hydroxylated α-Al2O3(0001), with 15.3 bridging OH per nm², C atom (in a molecule with no bond to the surface; bonded to 3 H and C; one of 2 alike) of intact adsorbed Ru(EtCp)2, coverage 0.73 per nm² by r²SCAN ΔSCF on r²SCAN+rVV10 geometries (remark: its lab check passed, but had no case like this) -> core-level C 1s binding energy (from the vacuum level of the adsorbate-free surface, calibrated to one measured line) 289.31 eV
bare bixbyite In2O3(111), ligand transfer O* + MoF6 → O-MoF5* + F*, which hands F to a top In atom (originally bonded to 5 O), 1.78 nm² cell by RPBE//r²SCAN+rVV10 (remark: not checked against measurements; a halogen has also taken the site of a surface O) -> reaction energy (from the separated reactants to the product, at the best site found) -2.02 eV
diamond cubic silicon, defect pair of substitutional N and O at an interstitial site, total magnetic moment 0 μB for q = +1 and 1 μB for q = 0 by DD-r²SCAN -> transition level above valence band (+1/0) 0.16 eV, transition level below conduction band (+1/0) 0.98 eV
amorphous indium zinc oxide with an atomic In:Zn ratio of 5:1, O atom (bonded to 3 In; 3.79 Å from the defect) at an O vacancy with one H 3.7 Å away (charge -1; as H on metal; the missing O was bonded to 3 In; the metals nearest to the vacant site are In at 1.9 Å, In at 2.0 Å, In at 2.4 Å, In at 2.7 Å and Zn at 4.0 Å) by r2SCAN meta-GGA (remark: such values missed their lab check; a learned potential made the glass; the structure isn't a minimum in HSE06; it may ionize in a larger cell; metals trap two of the electrons, and in HSE06 such forms are almost never as stable as charge +1) -> quadrupole coupling C_Q of ¹⁷O 7.37 MHz, field-gradient asymmetry η 0.26
Mo(CO)₆* → Mo(CO)₅* + CO* on Si-terminated Mo₅Si₃(110) by RPBE//rev-vdW-DF2 -> energy of the transition state relative to the gas-phase reactant 1.66 eV
hydroxylated m-ZrO₂(1̄11) surface at a bridging OH coverage of 4.5 nm⁻², band of the bend of OH bonded to Hf and two Zr (the higher in wavenumber of 2 such; one mode per cell) at the reacting site after the step O-H* + O-HfCl3* → (O)2HfCl2* + HCl (earlier: HfCl4 binds at O-H and loses Cl as HCl), 1.3 nm² supercell by rev-vdW-DF2 (remark: such values missed their lab check in r2SCAN+rVV10; the product may have lower forms) -> harmonic wavenumber 858 cm-1
bare W(110), ordered monolayer of the thiol C8H18S (R-SH → RS* + ½ H2, R = octyl), 3.54 molecules per nm², 1 per cell by rev-vdW-DF2 -> mean number of bonds to the surface 3 per molecule
3C-silicon carbide, Au at the Si position, 3C polytype, charge 0, spin 3/2, about Td symmetry, nucleus: Si with 4 C at 1.88 to 1.89 Å, 5.34 Å from the atom with the most spin, mean of 12 alike by PBEsol on HSE06 geometries -> net spin on the atom (in its Voronoi cell) 0.001 electrons
tetragonal WSi₂ (tungsten disilicide) (space group I4/mmm), C11b-type, [111] tensile loading, transverse and shear stresses relaxed by r2SCAN meta-GGA (remark: past the first instability in r2SCAN) -> distance between the Si-Si neighbours that the load stretches most (at 19.7% tensile strain) 3.214 Å, distance between the Si-Si neighbours that the load stretches most (at 20% tensile strain) 3.204 Å
amorphous InGaZnO_x (In/Ga/Zn molar ratio 1/1/2), O atom (bonded to 1 In, 1 Ga and 2 Zn; 2.65 Å from the defect) at interstitial H (charge -1; as a hydroxyl; nearest metals Ga at 2.3 Å, Ga at 2.4 Å, In at 2.8 Å, In at 2.8 Å and Zn at 2.9 Å) by r2SCAN meta-GGA (remark: such values missed their lab check; a learned potential made the glass; it may ionize in a larger cell; metals trap two of the electrons, and in HSE06 such forms are almost never as stable as charge +1; includes a lasting rearrangement of the glass) -> quadrupole coupling C_Q of ¹⁷O -2.33 MHz, field-gradient asymmetry η 0.82
amorphous indium gallium oxide with an atomic In:Ga ratio of 2:1, O atom (bonded to 4 In; 3.65 Å from the defect) at an O vacancy (charge 0; the missing O was bonded to 2 In and 2 Ga; nearest metals Ga at 1.6 Å, In at 2.1 Å, Ga at 2.2 Å, In at 2.4 Å and Ga at 3.4 Å) by LAK on r²SCAN geometries (remark: such values missed their lab check; a learned potential made the glass; the structure isn't a minimum in HSE06; the sign means little, as η is near 1) -> quadrupole coupling C_Q of ¹⁷O -2.28 MHz
β-gallium oxide (space group C2/m), defect pair of Zn at the Ga position and Li at an interstitial site, most favourable atomic arrangement for each defect charge by HSE06 hybrid DFT (remark: not checked against measurements) -> relaxation volume (charge 0) 8.7 Å³, slope of the formation energy with tensile biaxial strain in the (001) plane (charge 0) -194 meV/%, slope of the formation energy with tensile strain under uniaxial stress along [100] (charge 0) -113 meV/%
cubic Al (aluminum) (space group Fm3̄m), Cu randomly substituted for Al, 5.8 defects per 100 lattice sites by DFT (PBEsol) -> density of states at the Fermi level 0.37 states/(eV atom)
gas-phase abstraction from InCl₃ by GeH₃ to form InCl₂ and GeH₃Cl by CCSD(T)//ωB97X-D3(BJ) (remark: the same calculation in ωB97M-V missed its lab check on activation energies; its basis overbinds saddles with such heavy atoms, so the barrier is probably too low) -> activation enthalpy at 298 K (from separated reactants, doublet path) -2.8 kJ/mol
Ce-doped antipolar orthorhombic Pbca Hf₀.₅Zr₀.₅O₂ with 12.5% of the cation sites occupied by Ce, in-plane cell vectors of the polar phase's (001) plane scaled by +2% biaxial strain, own orientation of lowest energy, one special quasi-random Hf₁₄Zr₁₄Ce₄O₆₄ cell by DFT (PBEsol) (remark: not checked against measurements) -> energy relative to the polar Pca21 film -9.7 meV per formula unit
regular oxygen atom near the interface of HfO₂ on silicon(001), 0.1 Å into the amorphous HfO2 from interface 2, the lower (001) face of Si against HfO2, total charge +1, reaction: H in a bond of the channel → H on the interface's O by r2SCAN meta-GGA (remark: one path at one site in one model; an end point may not be fully relaxed; more than one step, with one saddle converged; not checked against measurements) -> forward barrier 1.50 eV
the gas-phase ligand exchange Ru(CH3)2Cl2 + Al(CH3)3 → Ru(CH3)3Cl + Al(CH3)2Cl by ωB97X-D3(BJ) -> reaction entropy at 298 K and 1 bar -19.8 J/(mol K), zero-point contribution to the reaction enthalpy 1.2 kJ/mol
Ge (space group Fd-3m), (100) surface, 19.9 Å slab, cut between atomic planes 1.42 Å apart, reconstructed in a cell of 8.03 × 8.03 Å, for the Ge atom 0.83 Å below the outermost atom by r2SCAN meta-GGA -> Bader charge 0.03 e, shortest Ge-Ge distance 2.445 Å
InGaZnO₄ (amorphous, low density, 5.24 g/cm³), In atom (bonded to 5 O; to 4 O without the defect; 3.56 Å from the defect) at interstitial H (charge +1; as a hydroxyl; nearest metals Ga at 2.4 Å, Ga at 2.6 Å, In at 2.8 Å, In at 3.1 Å and Zn at 3.3 Å) by r2SCAN meta-GGA (remark: not checked against measurements; a learned potential made the glass; includes a lasting rearrangement of the glass; without the cell's charged background, about 0.2 eV higher per unit of positive charge; with the core hole its sign may differ) -> initial-state In 1s binding-energy shift (relative to its element's mean in the defect-free film) 0.43 eV, initial-state In 1s binding-energy shift (relative to the same atom without the defect) 0.35 eV
2H-aluminum nitride, defect pair of Mg at the Al position and an Al-site vacancy, charge -1, spin 3/2, about Cs symmetry, nucleus: N with 3 Al at 1.86 to 1.89 Å, 3.49 Å from the atom with the most spin, mean of 2 alike by DD-PBE0 on HSE06 geometries -> isotropic ¹⁴N hyperfine coupling a 9.81 MHz, axial ¹⁴N hyperfine coupling b (A∥ = a + 2b) 11.6 MHz, quadrupole coupling eQVzz/h of ¹⁴N 5.08 MHz, net spin on the atom (in its Voronoi cell) 0.759 electrons
polar orthorhombic (Pca21) Hf0.5Zr0.5O2 with Sr on 3.12% of the cation sites and compensating vacancies on 1.56% of the O sites, (111) film at -1% biaxial strain, one quasi-random Zr16Hf15SrO63 cell, uniform polarization reversal with oxygen crossing the cation planes, through Pbcm by DFT-LDA (remark: not checked against measurements) -> switching barrier 140.2 meV per formula unit, energy of the reversed state relative to the start, with the dopants left in place 0.0 meV per formula unit, spontaneous polarization (half the charge switched along c) 64.0 μC/cm²
lone Ni adatom on an octahedrally coordinated (1T) SnS₂ monolayer by r²SCAN+rVV10 (remark: may depend on the cell and k-mesh) -> distance to the nearest S atom (at the easiest hop's saddle) 2.18 Å, height above the clean surface's outermost atom (at the easiest hop's saddle) 0.77 Å, Bader charge (at the easiest hop's saddle) 0.50 e, magnitude of its Hirshfeld spin moment (at the easiest hop's saddle) 0.65 μB
N interstitial near the SiO₂/Si₃N₄ interface, d = 1.1 Å into a-SiO₂ (interface 2), coordination 1 N + 1 Si for charge +1 and 3 Si for charge -3 by TASK (remark: one site in one model; one charge is only metastable; its depth differs with its charge; the same calculation in HSE06 missed its lab check) -> transition level above valence band of amorphous Si3N4 (+1/-1) -0.07 eV
silicon diffusion along the CSL heterointerface of Rh(111) and Ta-terminated TaN(0001) in the WC structure, 16:13 heterointerface supercell, azimuthal angle 13.9°, misfit strain of 1.5% and 1.5% accommodated in TaN by r2SCAN meta-GGA (remark: this method missed its lab check; an idealized interface) -> energy of the substitutional Si above the most stable state of Si there 0.00 eV